Simulation summary

At the DFT-PBEsol level, Ba₂Cr₂OSe₂F₂ (space group #139) (remark: not the ground state) shows an elastic stiffness coefficient c13 of 41.01 GPa, an elastic stiffness coefficient c33 of 75.92 GPa, an elastic stiffness coefficient c44 of 33.09 GPa, a highest spin moment of any atom of 3.090 μ_B, a Poisson's ratio (Voigt–Reuss–Hill average) of 0.277 and a speed of sound (longitudinal, polycrystalline) of 4.241 km s⁻¹.
At the SevenNet-0 (machine-learned potential) level, strontium carbonate (space group #160) (+0.75% [0001] uniaxial strain) shows a strain energy of 0.095 meV per atom and a uniaxial stress σ (positive in tension) of 0.301 GPa.
According to DFT-HSE06, Ba₃Bi₄O₉ (barium bismuth oxide) (space group #155) has a theoretical minimum direct band gap of 2.414 eV.
At the DFT-PBEsol level, BeZn₂CdSeTe₃ (space group #6) (under 2 GPa pressure) shows a frequency of the lowest Γ-point optical mode (negative values denote imaginary frequencies) of 31.70 cm⁻¹.
According to vdW-DF2, 4H-zinc sulfide (under 7.5 GPa pressure) has a theoretical minimum direct band gap of 2.060 eV. When ZnS (4H, P63mc) at ambient pressure is measured, the band gap is 3.85 eV.
According to rMS-RPBEl, Sc₂Te (scandium telluride) (space group #139) has a DOS within ~0.2 eV of EF of 0.940 states/eV per atom.
At the DFT-PBEsol level, WNbSi (tungsten niobium silicide) (space group #59) shows a bulk modulus B0 of 233 GPa.
According to DFT-r2SCAN, Au3NbSe3Te (space group R3m) (remark: without LO-TO splitting) has an ω_max(Γ) of 272 cm⁻¹.
According to DFT-PBEsol, HfTe2 (space group P-3m1) has an elastic Debye temperature θD of 173.4 K.
At the DFT-PBEsol level, LiVOsSn intermetallic (space group #216) shows a speed of sound (longitudinal, polycrystalline) of 4.960 km s⁻¹, a polycrystalline shear wave velocity of 2.406 km s⁻¹ and an elastic Debye temperature θD of 329.8 K.
At the SevenNet-l3i5 (machine-learned potential) level, Mg2Cd2Zn2SeS5 (space group P1) shows a Voigt–Reuss–Hill shear modulus of 18.44 GPa, a polycrystalline Young's modulus (Hill) of 49.84 GPa, a highest phonon frequency at q = 0 for the cell used in the calculation of 332.1 cm⁻¹, a formation energy referenced to the Cm phases of MgCdZnSe₃ and MgCdZnS₃ of -0.002 meV per atom, a Poisson's ratio (Voigt–Reuss–Hill average) of 0.351 and a speed of sound (longitudinal, polycrystalline) of 4.624 km s⁻¹.
According to MS0, Al₂In₂SnO₈ (aluminum indium tin oxide) (space group #12) has an electron effective mass m* of 0.31 mₑ.